First-principles data

crystal; functional; breaking Al-C bond distance at the TS [Å]; absolute value of the transition-state imaginary frequency, frozen slab [1/cm]; net adsorbate charge at the transition state from Bader analysis [e]; ZPE difference between transition state and initial state [eV]
the reaction Al(CH3)F2* → AlF2* + CH3* on Al/Ru-terminated RuAl(110); rev-vdW-DF2; 2.29; 70; -0.01; -0.02